With SevenNet-0 (machine-learned potential), we obtain for Ti3C (R-3c) (remark: without LO-TO splitting) a maximum zone-center phonon frequency (no LO-TO splitting) of 550 cm⁻¹. Calculations on L12 TiPd3 (Pm-3m) (+1.5% uniaxial strain along [111]) with MEAM (force field) (remark: without LO-TO splitting) yield a maximum zone-center phonon frequency (no LO-TO splitting) of 261 cm⁻¹. With MACE-MPA-0 (machine-learned potential), we obtain for AuSn2 (Pnnm) (remark: doubtful: it relaxed to a cell whose proportions differ from the given one's by over 8%; without LO-TO splitting) a maximum zone-center phonon frequency (no LO-TO splitting) of 147 cm⁻¹. Calculations on MnSi2 (P6_422) with optPBE-vdW (remark: without LO-TO splitting) yield a maximum zone-center phonon frequency (no LO-TO splitting) of 436 cm⁻¹. Calculations on TiNbAu (P4/nmm) (uniaxially strained by +2.4% along [100]) with HSE06 (remark: without LO-TO splitting) yield a maximum zone-center phonon frequency (no LO-TO splitting) of 247 cm⁻¹. With PBEsol, we obtain for SrPbP (P4/nmm) (3 GPa) (remark: without LO-TO splitting) a maximum zone-center phonon frequency (no LO-TO splitting) of 334 cm⁻¹. With PBEsol, we obtain for CaAgZn2 (R-3m) (remark: without LO-TO splitting) a maximum zone-center phonon frequency (no LO-TO splitting) of 202 cm⁻¹. Calculations on ZnZr2Ti (P4/mmm) with PET-MAD-S 1.6 (machine-learned potential) (remark: without LO-TO splitting) yield a maximum zone-center phonon frequency (no LO-TO splitting) of 197 cm⁻¹. With r2SCAN+rVV10, we obtain for Zr2SSeTe2 (P3m1) (under biaxial strain of -1% in the (0001) plane) (remark: without LO-TO splitting) a maximum zone-center phonon frequency (no LO-TO splitting) of 297 cm⁻¹. With r2SCAN+D3(BJ), we obtain for ZrSeTe (P6_3mc) (remark: without LO-TO splitting) a maximum zone-center phonon frequency (no LO-TO splitting) of 239 cm⁻¹. Calculations on PdSiTe (F-43m) with AM05 (remark: without LO-TO splitting) yield a maximum zone-center phonon frequency (no LO-TO splitting) of 172 cm⁻¹. Calculations on GaAlTe2 (Pnma) with r²SCAN (remark: without LO-TO splitting) yield a maximum zone-center phonon frequency (no LO-TO splitting) of 355 cm⁻¹. With SevenNet-0 (machine-learned potential), we obtain for Al2B2AsBi3 (C2) (lattice fixed to that of Ga2B2AsBi3) (remark: doubtful: it relaxed to a cell whose proportions differ from the given one's by over 8%; without LO-TO splitting) a maximum zone-center phonon frequency (no LO-TO splitting) of 582 cm⁻¹. Calculations on Li3PTeSe3 (Cm) with optB88-vdW (remark: without LO-TO splitting) yield a maximum zone-center phonon frequency (no LO-TO splitting) of 408 cm⁻¹. Calculations on CuSnSb2 (Cmmm) with r²SCAN (remark: without LO-TO splitting) yield a maximum zone-center phonon frequency (no LO-TO splitting) of 189 cm⁻¹. With SG4, we obtain for InPO4 (I-4) (remark: without LO-TO splitting) a maximum zone-center phonon frequency (no LO-TO splitting) of 1015 cm⁻¹. Calculations on WSeTe (C2/m) (-3% equibiaxial strain in (100), other strain components zero) with r2SCAN+D3(BJ) (remark: without LO-TO splitting) yield a maximum zone-center phonon frequency (no LO-TO splitting) of 302 cm⁻¹. Calculations on SnGeO4 (Pmmm) (+4.5% uniaxial strain along [100]) with r²SCAN (remark: without LO-TO splitting) yield a maximum zone-center phonon frequency (no LO-TO splitting) of 857 cm⁻¹. With PBEsol, we obtain for ScCdPd4 (F-43m) (lattice fixed to that of ScCdNi4) (remark: without LO-TO splitting) a maximum zone-center phonon frequency (no LO-TO splitting) of 515 cm⁻¹. Calculations on PtAu2Zn3 (P4/mmm) with r²SCAN (remark: without LO-TO splitting) yield a maximum zone-center phonon frequency (no LO-TO splitting) of 189 cm⁻¹. Calculations on YPSe4 (P-1) (0.5 GPa) with HSE06+D3 (remark: without LO-TO splitting) yield a maximum zone-center phonon frequency (no LO-TO splitting) of 489 cm⁻¹. Calculations on NaInO2 (I-42d) with LDA (remark: without LO-TO splitting) yield a maximum zone-center phonon frequency (no LO-TO splitting) of 595 cm⁻¹. With PET-MAD-S 1.6+D3(BJ) (machine-learned potential), we obtain for KNa3TiS4 (P-43m) (remark: without LO-TO splitting) a maximum zone-center phonon frequency (no LO-TO splitting) of 414 cm⁻¹. With vdW-DF2, we obtain for wolframite-type GaNbO4 (remark: without LO-TO splitting) a maximum zone-center phonon frequency (no LO-TO splitting) of 760 cm⁻¹.